compound, symmetry, case, theory, result
Ta7Ge, "I4/mmm, tetragonal", -, GGA-PBEsol, density 16.04 g/cm³; mean distance to the nearest neighbour 2.804 Å; lattice constant a 4.612 Å; lattice constant c 13.04 Å; mean distance from the Ta site to its first shell of neighbours 2.954 Å
thortveitite-type Cu2As2O7, -, uniaxial strain ε = -0.8% along [001], r2SCAN meta-GGA, calculated band gap 0.71 eV